{"formula": "isolated neutral H–Se diatomic system", "case": "lowest state found, referenced to the free atoms", "xc": "scalar-relativistic CCSD(T)", "remark": "not checked against measurements", "potential energy of interaction with the atoms 0.25 Å apart [eV]": 438.8, "potential energy of interaction with the atoms 0.3 Å apart [eV]": 287.7, "potential energy of interaction with the atoms 0.35 Å apart [eV]": 199.0, "potential energy of interaction with the atoms 0.4 Å apart [eV]": 143.7, "potential energy of interaction with the atoms 0.45 Å apart [eV]": 107.0, "potential energy of interaction with the atoms 0.5 Å apart [eV]": 81.06}
{"formula": "W + W system (two neutral atoms in free space)", "case": "lowest state found, referenced to the free atoms", "xc": "scalar-relativistic r2SCAN", "remark": "not checked against measurements", "potential energy of interaction with the atoms 1 Å apart [eV]": 263.2}